At the HSE06 + one-dimensional multiphonon theory level, Au on the Hf site in monoclinic HfO2 [P21/c] (net spin 1 μB at charge +2 and 0 μB at charge +1) (remark: the host also self-traps holes; such values missed their lab check badly, and real capture can be far faster) shows a direct NMP hole capture cross section, 300 K, charge state +1 of 2.1e-20 cm², a direct NMP hole capture cross section, 150 K, charge state +1 of 1.9e-22 cm², a direct NMP hole capture cross section, 450 K, charge state +1 of 1.9e-19 cm², a hole trapping coefficient at 300 K via direct multiphonon emission, trap charge state +1 prior to capture of 1.4e-13 cm³/s and an Ea of the hole-capture cross-section σp(T) around 300 K (initial charge state q = +1) of 0.16 eV.

According to HISS + one-dimensional multiphonon theory with HSE06 coupling, Li on the Zn site neighboring an In vacancy in monoclinic InGaZnO4 [P2/m] (with its cations ordered, on the In site with 6 O neighbours at a mean 2.19 Å, net spin 1 μB at charge -1 and 2 μB at charge -2, in a metastable form at charge -1) (remark: may be a broken-symmetry spin state; one charge is never the lowest (negative U); the carrier changes its orbital on the way; from an extrapolated curve; near or past the s-wave limit, so it only shows fast capture; such values missed their lab check badly, and real capture can be far faster) has a direct NMP hole capture cross section, 300 K, charge state -2 of 1.8e-12 cm².

At the r2SCAN + one-dimensional multiphonon theory with HSE06 coupling level, interstitial B in 4H-SiC (net spin 0 μB at charge +3 and 1 μB at charge +2, in a metastable form at charge +2) (remark: one vibration describes it poorly; from an extrapolated curve; near or past the s-wave limit, so it only shows fast capture; such values missed their lab check badly, and real capture can be far faster) shows a direct multiphonon electron capture cross-section at 300 K, charge state +3 of 4.9e-13 cm².

At the HSE06 + one-dimensional multiphonon theory level, interstitial Rh in wurtzite GaN (net spin 1 μB at charge +2 and 2 μB at charge +1) (remark: from an extrapolated curve; such values missed their lab check badly, and real capture can be far faster) shows a direct NMP hole capture cross section, 300 K, charge state +1 of 3.8e-19 cm², a direct NMP hole capture cross section, 150 K, charge state +1 of 3e-20 cm², a direct NMP hole capture cross section, 450 K, charge state +1 of 1.8e-18 cm², a hole trapping coefficient at 300 K via direct multiphonon emission, trap charge state +1 prior to capture of 3.8e-12 cm³/s and an Ea of the hole-capture cross-section σp(T) around 300 K (initial charge state q = +1) of 0.10 eV.

At the HISS + one-dimensional multiphonon theory with HSE06 coupling level, interstitial Fe in α-quartz SiO2 [P3221] (net spin 4 μB at charge 0 and 3 μB at charge -1) (remark: the carrier changes its orbital on the way; one vibration describes it poorly; from an extrapolated curve; such values missed their lab check badly, and real capture can be far faster) shows a direct multiphonon electron capture cross-section at 300 K, charge state 0 of 6.5e-14 cm².

According to r2SCAN + one-dimensional multiphonon theory with HSE06 coupling, interstitial vanadium (V, which isn't a vacancy) in diamond cubic Si [Fd-3m] (net spin 3 μB at charge +2 and 4 μB at charge +1) (remark: this level is far from its measurements; other routes probably dominate; such values missed their lab check badly, and real capture can be far faster) has a direct NMP hole capture cross section, 300 K, charge state +1 of 5.1e-23 cm².

At the DD-r2SCAN + one-dimensional multiphonon theory with HSE06 coupling level, Hg on the Ga site in monoclinic Ga2O3 (on the Ga site with 6 O neighbours at a mean 2.00 Å, net spin 2 μB at charge +1 and 1 μB at charge 0) (remark: the host also self-traps holes; depends on where the coupling is taken; such values missed their lab check badly, and real capture can be far faster) shows a direct NMP hole capture cross section, 300 K, charge state 0 of 2.1e-17 cm².

At the r2SCAN + one-dimensional multiphonon theory with HSE06 coupling level, a N antisite on the Si site in beta-Si3N4 [P63/m] (net spin 1 μB at charge 0 and 0 μB at charge -1, in a metastable form at charge 0) (remark: from an extrapolated curve; other routes probably dominate; such values missed their lab check badly, and real capture can be far faster) shows a direct NMP hole capture cross section, 300 K, charge state -1 of 3.5e-14 cm².